Ga$_{3}$Hf$_{2}$(100) surface [Fdd2, orthorhombic], top layer HfGa, then Ga | r2SCAN | outer atoms move out from slab middle (Hf) -0.17 Å | outer atoms move out from slab middle (Ga) 0.05 Å
MnHP$_{2}$O$_{7}$ (manganese(III) hydrogen diphosphate) [P2$_{1}$/c, monoclinic], (001) slab, top layer Mn, then HO$_{4}$ | r2SCAN+U | outer atoms move out from slab middle (Mn) -1.24 Å